Calculated properties

[r²SCAN] A15 Nb3Ga (Pm-3n), r2SCAN structure (remark: the lattice has imaginary phonons at 295 K in one or more functionals): resistivity–mean free path product, constant-λ approximation = 7.51 ×10⁻¹⁶ Ω m²
[LAK] Li2PdGa (F-43m, #216), r²SCAN geometry: resistivity–mean free path product, constant-λ approximation = 8.18 ×10⁻¹⁶ Ω m²